Calculated properties

TiAgCu2 (Fm-3m) / EAM (force field) / Voigt–Reuss–Hill shear modulus 24.65 GPa / Young's modulus (Voigt–Reuss–Hill average) 68.74 GPa / elastic tensor component C11 112.3 GPa / elastic tensor component C12 106.7 GPa / elastic tensor component C44 69.38 GPa / Poisson's ratio (Hill) 0.395
Ni3Sn3Bi (Cm) / SevenNet-0 (machine-learned potential) / Voigt–Reuss–Hill shear modulus 19.15 GPa / Young's modulus (Voigt–Reuss–Hill average) 53.72 GPa
Hf2Ti2VN5 (I4/mmm) / MACE-MPA-0 (machine-learned potential) / Voigt–Reuss–Hill shear modulus 118.5 GPa / Young's modulus (Voigt–Reuss–Hill average) 306.1 GPa / elastic tensor component C11 434.6 GPa / elastic tensor component C12 193.0 GPa / elastic tensor component C13 144.4 GPa / elastic tensor component C33 383.6 GPa
Co3Cu4Pt (P3m1) / SevenNet-0 (machine-learned potential) / Voigt–Reuss–Hill shear modulus 46.95 GPa / Young's modulus (Voigt–Reuss–Hill average) 128.4 GPa / elastic tensor component C11 263.6 GPa / elastic tensor component C12 171.6 GPa / elastic tensor component C13 82.72 GPa / elastic tensor component C33 261.0 GPa
ordered InP0.5As0.5 (P-4m2) / DFT (PBEsol) / Voigt–Reuss–Hill shear modulus 28.43 GPa / Young's modulus (Voigt–Reuss–Hill average) 73.71 GPa / elastic tensor component C11 104.4 GPa / elastic tensor component C12 29.31 GPa / elastic tensor component C13 47.82 GPa / elastic tensor component C33 84.22 GPa
InAu3O2 (Pmma) / SevenNet-0 (machine-learned potential) / Voigt–Reuss–Hill shear modulus 15.66 GPa / Young's modulus (Voigt–Reuss–Hill average) 44.29 GPa / Poisson's ratio (Hill) 0.414 / polycrystalline longitudinal sound velocity 3.082 km s⁻¹ / S-wave velocity of the polycrystalline material 1.178 km s⁻¹ / θ_D from elastic constants 151.5 K
ordered Ti0.5Zr0.5Si (Pmc21) / MACE-MPA-0 (machine-learned potential) / Voigt–Reuss–Hill shear modulus 96.43 GPa / Young's modulus (Voigt–Reuss–Hill average) 238.4 GPa
wurtzite indium arsenide (P63mc) / r²SCAN+SOC / Voigt–Reuss–Hill shear modulus 28.14 GPa / Young's modulus (Voigt–Reuss–Hill average) 72.46 GPa / elastic tensor component C11 97.41 GPa / elastic tensor component C12 41.48 GPa / elastic tensor component C13 29.76 GPa / elastic tensor component C33 114.1 GPa; vs lab value: InAs (F-43m): Young's modulus 74 GPa; InAs (zincblende, F-43m): shear modulus 31.4 GPa (isotropic polycrystal average)